Calculated properties

amorphous ternary oxide containing gallium and zinc in a mole ratio of 5 to 1, Ga atom (bonded to 5 O; 2.95 Å from the defect) at interstitial H (charge -1; as a hydroxyl; nearest metals Ga at 2.5 Å, Zn at 2.6 Å, Ga at 2.7 Å, Zn at 2.8 Å and Ga at 3.0 Å) | r²SCAN (remark: such values missed their lab check; a learned potential made the glass; metals trap two of the electrons) | ⁷¹Ga NMR quadrupolar coupling parameter C_Q -22.3 MHz | electric field gradient asymmetry parameter 0.33
amorphous Ga2O3, Ga atom (bonded to 5 O; to 4 O without the defect; 2.56 Å from the defect) at interstitial H (charge -1; as a hydroxyl; nearest metals Ga at 2.5 Å, Ga at 2.6 Å, Ga at 3.1 Å, Ga at 3.1 Å and Ga at 3.2 Å) | LAK on r2SCAN geometries (remark: such values missed their lab check; a learned potential made the glass; metals trap two of the electrons; includes a lasting rearrangement of the glass) | ⁷¹Ga NMR quadrupolar coupling parameter C_Q -16.8 MHz
amorphous ternary oxide containing indium and gallium in a mole ratio of 1 to 2, Ga atom (bonded to 4 O; 3.28 Å from the defect) at an O vacancy with two H 3.5 and 4.1 Å away (charge 0; as two H on metals; the missing O was bonded to 1 In and 2 Ga; the metals nearest to the vacant site are Ga at 2.0 Å, In at 2.0 Å, Ga at 2.3 Å, In at 3.0 Å and In at 3.5 Å) | LAK on r2SCAN geometries (remark: such values missed their lab check; a learned potential made the glass; the sign means little, as η is near 1) | ⁷¹Ga NMR quadrupolar coupling parameter C_Q 13.3 MHz
amorphous phase of In-Ga-Zn-O with 1:4:1 cation stoichiometry, Ga atom (bonded to 4 O; 3.97 Å from the defect) at interstitial H (charge -1; as a hydroxyl; nearest metals Ga at 2.5 Å, Zn at 2.7 Å, In at 2.7 Å, Ga at 3.0 Å and In at 3.0 Å) | LAK on r2SCAN geometries (remark: such values missed their lab check; a learned potential made the glass; it may ionize in a larger cell; metals trap two of the electrons, and in HSE06 such forms are almost never as stable as charge +1; includes a lasting rearrangement of the glass; the sign means little, as η is near 1) | ⁷¹Ga NMR quadrupolar coupling parameter C_Q 20.3 MHz
amorphous phase of In-Ga-Zn-O with 2:3:1 cation stoichiometry, Ga atom (bonded to 5 O; 3.80 Å from the defect) at an O vacancy (charge +2; the missing O was bonded to 4 In; nearest metals In at 2.2 Å, In at 2.4 Å, In at 2.6 Å, Ga at 2.7 Å and In at 2.8 Å) | LAK on r2SCAN geometries (remark: such values missed their lab check; a learned potential made the glass) | ⁷¹Ga NMR quadrupolar coupling parameter C_Q 11.0 MHz
amorphous ternary oxide containing gallium and zinc in a mole ratio of 2 to 1, Ga atom (bonded to 4 O; 2.74 Å from the defect) at interstitial H (charge -1; as a hydroxyl; nearest metals Zn at 2.3 Å, Ga at 2.4 Å, Ga at 2.5 Å, Ga at 2.7 Å and Ga at 2.8 Å) | HSE06 on r2SCAN geometries (remark: such values missed their lab check; a learned potential made the glass; metals trap two of the electrons; includes a lasting rearrangement of the glass) | ⁷¹Ga NMR quadrupolar coupling parameter C_Q 31.1 MHz
amorphous ternary oxide containing indium and gallium in a mole ratio of 1 to 5, Ga atom (bonded to 5 O at 1.88 to 1.97 Å), defect-free, quenched sample 5 | LAK on r2SCAN geometries (remark: such values missed their lab check; a learned potential made the glass) | ⁷¹Ga NMR quadrupolar coupling parameter C_Q 16.9 MHz
amorphous ternary oxide containing gallium and zinc in a mole ratio of 1 to 1, Ga atom (bonded to 4 O; 2.92 Å from the defect) at an O vacancy with one H 2.4 Å away (charge -1; as H on metal; the missing O was bonded to 1 Ga and 2 Zn; the metals nearest to the vacant site are Ga at 1.4 Å, Zn at 1.6 Å, Zn at 1.7 Å, Ga at 3.3 Å and Ga at 3.4 Å) | HSE06 on r2SCAN geometries (remark: such values missed their lab check; a learned potential made the glass; metals trap two of the electrons) | ⁷¹Ga NMR quadrupolar coupling parameter C_Q -15.8 MHz